Calculated properties

tetragonal ZrO2, +2% axial strain in the [100] direction by GGA-PBEsol => ΔE vs. the undeformed cell 3.028 meV/atom, uniaxial stress (tension positive) 4.535 GPa
NaLuS2 (No. 166), (0001) plane strained biaxially by -3% by rev-vdW-DF2 => ΔE vs. the undeformed cell 17.07 meV/atom, direction-averaged in-plane stress σip (positive for tension) -4.204 GPa
Ge2S3Se (No. 6), under biaxial strain of +2% in the (100) plane, other dimensions fixed by r2SCAN+rVV10 => ΔE vs. the undeformed cell 9.927 meV/atom, direction-averaged in-plane stress σip (positive for tension) 3.671 GPa
ilmenite-type ZnSiO3, -1.5% axial strain in the [1-100] direction by rigid-ion Morse (force field) => ΔE vs. the undeformed cell 1.606 meV/atom, uniaxial stress (tension positive) -3.962 GPa